formula & space group & case & theory & remark & result \\
\hline
tetragonal Cu$_2$TlAlSe$_4$ & I$\bar{4}$ & - & hybrid DFT (HSE06) & - & formation energy -0.6 eV/atom \\
rhombohedral Cd$_2$Mg$_5$Se$_7$ & R3m & - & DFT (r2SCAN) & - & bulk modulus 50 GPa \\
rhombohedral ordered W$_{0.2}$Mo$_{0.8}$ & R$\bar{3}$m & - & DFT-PBEsol & - & volume per atom 15 Å³ per atom \\
hexagonal ZrAgZn & P$\bar{6}$m2 & - & RPA@r2SCAN & - & formation energy -0.2 eV/atom \\
tetragonal ZrTi$_2$VGe$_2$ & P4mm & - & HISS & - & N(E) within ~0.2 eV of E$_F$ 0.591 states/eV per atom \\
CuGaSn & F-43m & on the lattice of NiGaSn & DFT (LDA) & - & N(E) within ~0.2 eV of E$_F$ 0.306 states/eV per atom; average electron speed at the Fermi level 11.59 10⁵ m/s \\
tetragonal ordered In$_{0.75}$Al$_{0.25}$As & P$\bar{4}$m2 & - & DFT (r2SCAN) & - & lowest zone-center optical phonon frequency (negative if imaginary) 50.07 cm^-1; directionally averaged lattice thermal conductivity κ$_L$ at 300 K 17.17 W/(m·K); κ$_{ph}$(300 K) perpendicular to the c axis 18.91 W/(m·K); κ$_L$ along the c axis at 300 K 13.67 W/(m·K); isotropic average of the lattice thermal conductivity tensor at 300 K in the absence of isotopic disorder 17.19 W/(m·K) \\
Rb2Na2ZrS3Se & P1 & - & DFT (r2SCAN) & - & low-frequency dielectric constant 6 \\
triclinic MgHgSn$_2$As$_3$P & P1 & - & HISS & - & calculated minimum vertical band gap 1.036 eV \\
CuAl5 & P-3m1 & - & DFT-PBEsol & - & lowest zone-center optical phonon frequency (negative if imaginary) 78.19 cm^-1 \\
monoclinic K$_3$RbIn$_2$Sb$_2$ & Pm & - & DFT (r2SCAN) & without LO-TO splitting & ω$_{max}$(Γ) 178 cm^-1 \\
orthorhombic Ga$_5$P$_3$Se$_3$ & Pmm2 & - & DFT-PBEsol & - & harmonic average of the effective mass of holes over crystal directions 0.457 m0; G$_H$ 33.35 GPa; E$_{Hill}$ 83.61 GPa; Poisson's ratio from the Hill-averaged bulk and shear moduli 0.253; polycrystalline longitudinal elastic wave velocity v$_l$ 4.659 km s⁻¹; isotropic aggregate V$_S$ 2.677 km s⁻¹ \\